{"compound": "gaseous Ga(MeCp)Me2", "system": "name: dimethyl(methylcyclopentadienyl)gallium", "method": "ωB97M-V//ωB97X-D3(BJ)", "contribution of gallium 4p atomic orbitals to the molecular orbital holding the excess electron in the relaxed anion [%]": 48, "contribution of gallium 4s atomic orbitals to the molecular orbital holding the excess electron in the relaxed anion [%]": 17, "contribution of carbon 2p atomic orbitals to the molecular orbital holding the excess electron in the relaxed anion [%]": 17, "contribution of hydrogen 1s atomic orbitals to the molecular orbital holding the excess electron in the relaxed anion [%]": 6, "added-electron orbital character not attributable to occupied free-atom shells (geometry-optimized anion) [%]": 8, "√⟨r²⟩ of the excess-electron orbital at the anion's equilibrium structure [Å]": 2.4}
{"compound": "gaseous GaH3", "system": "name: gallium trihydride", "method": "ωB97M-V//ωB97X-D3(BJ)", "contribution of gallium 4p atomic orbitals to the molecular orbital holding the excess electron in the relaxed anion [%]": 82, "contribution of gallium 4s atomic orbitals to the molecular orbital holding the excess electron in the relaxed anion [%]": 9, "contribution of hydrogen 1s atomic orbitals to the molecular orbital holding the excess electron in the relaxed anion [%]": 7, "√⟨r²⟩ of the excess-electron orbital at the anion's equilibrium structure [Å]": 2.2}
{"compound": "gaseous GaH2Ph", "system": "name: dihydrido(phenyl)gallium", "method": "ωB97M-V//ωB97X-D3(BJ)", "contribution of gallium 4p atomic orbitals to the molecular orbital holding the excess electron in the relaxed anion [%]": 71, "contribution of carbon 2p atomic orbitals to the molecular orbital holding the excess electron in the relaxed anion [%]": 11, "contribution of gallium 4s atomic orbitals to the molecular orbital holding the excess electron in the relaxed anion [%]": 10, "contribution of hydrogen 1s atomic orbitals to the molecular orbital holding the excess electron in the relaxed anion [%]": 5, "√⟨r²⟩ of the excess-electron orbital at the anion's equilibrium structure [Å]": 2.3}